DFT results

HSE06 on r2SCAN geometries run on low-density a-InGaZnO4 (ρ = 5.24 g/cm³), O atom (bonded to 3 In and 1 Zn; 3.80 Å from the defect) at an O vacancy holding one H (charge +1; as H on metal; the missing O was bonded to 2 In and 1 Zn; nearest metals In at 2.0 Å, In at 2.1 Å, Zn at 2.2 Å, Zn at 3.1 Å and Ga at 3.2 Å) (remark: such values missed their lab check; a learned potential made the glass) finished: quadrupole coupling C_Q of ¹⁷O = 4.28 MHz